[transition-state theory on ωB97M-V//r2SCAN+rVV10] amorphous HfO2 surface with an OH density of 6.7 nm⁻², tetrakis(dimethylamido)hafnium adsorbed on a full inhibitor layer of 1,2-ethanedithiol (bound by ethanedithiol + OH* → C2H5S2* + H2O; 3.3 per nm²), 1.19 nm² cell (remark: not checked against measurements; one patch of a glass that a learned potential made; with estimated vibrations): Ea(molecular desorption, 250 °C) in the Arrhenius rate law = 0.94 eV, log10 of the first-order rate constant for molecular desorption in s⁻¹ at 150 °C = 9.2, log10 of the first-order rate constant for molecular desorption in s⁻¹ at 250 °C = 11.4, log10 of the first-order rate constant for molecular desorption in s⁻¹ at 350 °C = 12.8